Calculated properties

Formula; Space group; System; Theory; Remark; Result
step in which adsorbed CH3C(C)C(CH)(CH3)O and adsorbed O react to give adsorbed CH3C(C)C(C)(CH3)O and adsorbed OH on Ru(0001); -; -; harmonic transition-state theory on RPBE//rev-vdW-DF2; -; "log10 of the forward rate constant in s⁻¹ (200 °C, per site at unit coverages) -1.5; log10 of the forward rate constant in s⁻¹ (300 °C, per site at unit coverages) 1.1; log10 of the forward rate constant in s⁻¹ (400 °C, per site at unit coverages) 2.9; log10 of the backward rate constant in s⁻¹ (300 °C, per site at unit coverages) 3.5"
Si(111), with one CH3 on each top Si atom; -; etch step (*Si)3Si(CH3) + H2O(g) → (*Si)3Si(OH) + CH4(g) (H2O replacing CH3), lateral cell area of 1.15 nm²; rev-vdW-DF2//r2SCAN+rVV10; r2SCAN+rVV10 missed its lab check on barriers; "activation barrier (from the adsorbed state) 2.61 eV; transition-state energy (relative to the separated reactants) 2.51 eV; reverse barrier (from the adsorbed products) 3.52 eV; overall barrier (largest rise from any state to a later one, desorption included) 2.61 eV"
HfO2 with an interfacial layer of SiO2 on Si0.75Ge0.25(001) strained to match silicon; -; mean line of the regular O atoms inside the amorphous SiO2 on the channel's upper face in a stack; PBEsol on HSE06 geometries; "one small model of the interface; the alloy is an ordered stand-in"; standard deviation over atoms of the initial-state O 1s shift 0.16 eV
zinc blende aluminum phosphide; F-43m, #216; point defect C_P, defects of charge -1, ignoring scattering from mobile carriers; r2SCAN + T-matrix and Boltzmann transport; "this method missed its lab check on dopants that give free carriers; the defect's scattering is probably a little low"; "lattice thermal conductivity at 300 K (1e17 defects/cm³) 106 W/(m K); lattice thermal conductivity at 300 K (1e18 defects/cm³) 105 W/(m K); lattice thermal conductivity at 300 K (1e19 defects/cm³) 98.8 W/(m K); lattice thermal conductivity at 300 K (1e20 defects/cm³) 71.5 W/(m K); lattice thermal conductivity at 300 K (1e21 defects/cm³) 34.7 W/(m K)"
amorphous SiO2 with 4.1 OH per nm²; -; "tris(dimethylamino)silane adsorbed on a full inhibitor layer of (dimethylamino)trimethylsilane (bound by SiMe3(NMe2) + H* → SiC3H9* + C2H7N; 2.8 per nm²), less one molecule per cell,, 1.45 nm² cell, gas at 10 Pa"; transition-state theory on rev-vdW-DF2//r2SCAN+rVV10; "not checked against measurements; one patch of a glass that a learned potential made; the slab has a lower form; with estimated vibrations"; log10 of the equilibrium fractional coverage by the intact molecule, ignoring reactions (250 °C) -9.1
an isolated pair of neutral Y atoms; -; lowest electronic state found, relative to the separate atoms; scalar-relativistic CCSD(T); not checked against measurements; "interaction energy (1 Å apart) 207.5 eV; interaction energy (1.1 Å apart) 138.5 eV; interaction energy (1.2 Å apart) 92.75 eV; interaction energy (1.3 Å apart) 62.10 eV; interaction energy (1.4 Å apart) 41.86 eV; interaction energy (1.5 Å apart) 28.24 eV"
pristine Pt(111); -; "reaction HfCp2Cl2 → C10H9Cl2Hf* + H* (by C-H scission; HfCp2Cl2 = dichlorobis(cyclopentadienyl)hafnium), lateral cell area: 1.07 nm²"; RPBE//r2SCAN+rVV10; "r2SCAN+rVV10 missed its lab check on barriers; a lower path may exist; its electronic state is in doubt"; transition-state energy (relative to the separated reactants) 1.81 eV
dissociative ionization of gaseous SiHFBr into SiHBr + F⁺ + 2 e⁻ by electron impact; -; -; B2GP-PLYP-D3(BJ)//ωB97X-D3(BJ); not checked against measurements; thermochemical threshold energy at 0 K 22.48 eV